First-principles data

Within harmonic transition-state theory on optB88-vdW//rev-vdW-DF2, Ru–ring bond cleavage in adsorbed Ru(cyclo[CCHCHCHCHCH]) on Ru(0001), giving Ru* and cyclo[CCHCHCHCHCH]* (remark: the same calculation in rev-vdW-DF2 missed its lab check on barriers) is found to have a lg(k$_{fwd}$/s⁻¹) at 200 °C of 9.3, a lg(k$_{fwd}$/s⁻¹) at 300 °C of 10.0, a lg(k$_{fwd}$/s⁻¹) at 400 °C of 10.4 and a log10 of the backward rate constant in site⁻¹ s⁻¹ at 300 °C and unit coverages of 10.3.